Computed values

| compound | symmetry | theory | result |
|---|---|---|---|
| Ca<sub>2</sub>Ag<sub>2</sub>Zn<sub>3</sub> | C2/m | r2SCAN | shortest Zn–Zn bond length 2.59 Å; closest Ag–Zn contact distance 2.72 Å; closest Ca–Ag contact distance 2.99 Å |
| V<sub>6</sub>Rh<sub>5</sub>Ir | C2/m | r2SCAN | net spin moment 0.1 μ_B/atom |
| CaPd4Ga2 | P42/mnm | r2SCAN | unscreened Drude plasma energy 4.69 eV; minimum unscreened plasma energy over polarizations 4.22 eV; ħω of the lowest plasmon 12.70 eV; plasmonic figure of merit −ε′/ε″ at 633 nm 0.46; solar absorptance α<sub>s</sub> (opaque) 35 %; T<sub>lum</sub> (film thickness 10 nm) 28 % |
| ScMgZn<sub>3</sub> | Cmcm | r2SCAN | Re(ε) at 633 nm -11; imaginary dielectric function ε<sub>2</sub>(633 nm) 18 |
| LiPaSnSe<sub>4</sub> | Imma | r²SCAN+rVV10 | n(Se 4p) per atom summed over filled states 4.5; selenium 4p band centre (filled states only, valence band top at zero) -2.61 eV |
| ordered WSe<sub>0.5</sub>S<sub>1.5</sub> | Pm | GW (G0W0@r²SCAN) | computed VBM–CBM gap 1.5 eV |
| Ba<sub>8</sub>CuN<sub>2</sub> | C2/m | r²SCAN+rVV10 | closest Ba–N contact distance 2.47 Å; closest Ba–Cu contact distance 3.18 Å |
| BeAl2SiN4 | I-42m | r2SCAN | band gap pressure coefficient 0.7 meV/GPa; computed slope of E<sub>g</sub> versus the natural logarithm of volume -0.15 eV; computed logarithmic volume derivative of the minimum direct bandgap -0.15 eV; K 219 GPa |